Calculations on a neutral vacancy on the Pd sublattice (site 1 of 5) in AgPd12Y3 [P4/mmm] (32-atom cell, from the pure elements) with PET-OMat-S (machine-learned potential) yield a formation energy of 1.54 eV. Calculations on a neutral Cu interstitial in Ag8Cu [P-3m1] (36-atom cell, Ag-rich) with r²SCAN+SOC (remark: doubtful: it includes the strain energy of another functional's geometry) yield a formation energy of 1.01 eV. Calculations on a neutral vacancy on the O sublattice in In2Sc6O [Fm-3m] (36-atom cell, from the pure elements) with r2SCAN yield a formation energy of 6.49 eV. With optB86b-vdW, we obtain for a neutral vacancy on the Mg sublattice in Pt9Mg2Sb [P4/mmm] (24-atom cell, from the pure elements) (remark: doubtful: it includes the strain energy of another functional's geometry) a formation energy of 3.47 eV. With OFR2, we obtain for a neutral vacancy on the Cu sublattice (next to 7 Al and 3 Cu) in Al7Cu5Zr [C2] (26-atom cell, from the pure elements) (remark: doubtful: it includes the strain energy of another functional's geometry) a formation energy of 0.98 eV. Calculations on a neutral F interstitial in Sn3Ge12Si [P3m1] (48-atom cell, from the pure elements) with PBEsol yield a formation energy of -2.54 eV. With r²SCAN+D4, we obtain for a neutral La interstitial in La3SeO3 [R-3] (28-atom cell, from the pure elements) a formation energy of 3.93 eV. With PBEsol, we obtain for a neutral P-on-Sc antisite defect (15-fold site) in Ni12Sc2P7 [P-6] (42-atom cell, from the pure elements) a formation energy of 4.60 eV.